(NH4)2InF5 (C2/c, no. 15) | HSE | calculated Eg: 7.27 eV